The initial uptake of triethylaluminium with no inhibitor on bare Cu(111) against SiOCH (modelled by methylated amorphous SiO$_{2}$ with 2.8 Si-CH$_{3}$ and 1.4 OH per nm²) (precursor at 10 Pa) was studied in transition-state theory on rev-vdW-DF2//r2SCAN+rVV10 (no better than guessing on published processes) (remark: this method missed its lab check on sticking probabilities; first steps on ideal surfaces, not a film's selectivity; one patch of a glass that a learned potential made; the limits are for a further step that takes 1 s or no time; the slab may have a lower form; this approach missed its lab check on selectivity; uptake on Cu(111) may be too high), where its lower bound on the base-10 logarithm of the uptake rate on Cu(111) relative to SiOCH at 150 °C equals -2.9, its lower bound on the base-10 logarithm of the uptake rate on Cu(111) relative to SiOCH at 250 °C equals -3.2, its lower bound on the base-10 logarithm of the uptake rate on Cu(111) relative to SiOCH at 350 °C equals -2.9, its upper bound for the uptake rate on Cu(111) relative to that on SiOCH, as log10, at 150 °C equals 0.0, its upper bound for the uptake rate on Cu(111) relative to that on SiOCH, as log10, at 250 °C equals 0.2 and its upper bound for the uptake rate on Cu(111) relative to that on SiOCH, as log10, at 350 °C equals 0.7.